ZrIr2 [I41/amd, no. 141]
functional: r²SCAN
B0: 250 GPa

Y4FeAl [C2/m, no. 12]
functional: r²SCAN
C11: 95.1 GPa
C12: 28.1 GPa
C13: 36.2 GPa
C22: 67.9 GPa
C23: 32.3 GPa
C33: 79.3 GPa

γ2-Mn5Al8
functional: r²SCAN
B0: 87 GPa

Zr3Pd4Bi4 [I-42m, no. 121]
functional: r2SCAN shifted to the HSE06 gap
RI (long-wavelength limit): 4.44
high-frequency dielectric constant ε∞: 19.7
refractive index at 589 nm: 5.02
birefringence in the long-wavelength limit: 0.065
birefringence (λ = 589 nm): 1.154
optical absorption edge at 1 μm⁻¹ (direct transitions only): 1.28 eV

NiAu6Zn [P4/mmm, no. 123]
functional: r²SCAN
B0: 155 GPa

Y4ScSe4 [I4/m, no. 87]
functional: r²SCAN
Y 4d PDOS per atom integrated over occupied states: 2.2
Sc 3d PDOS per atom integrated over occupied states: 1.9
centroid of the occupied Sc 3d PDOS (EF = 0): -1.99 eV
Se 4p PDOS per atom integrated over occupied states: 4.6
centroid of the occupied Se 4p PDOS (EF = 0): -5.11 eV

BaSc2S4 [Cmcm, no. 63]
functional: r²SCAN
average Bader volume per Ba atom: 24.7 Å³
average Bader volume per Sc atom: 10.4 Å³
average Bader volume per S atom: 28.6 Å³

K2FeO3 [C2/c, no. 15]
functional: r2SCAN+U
E_f: -1.61 eV/atom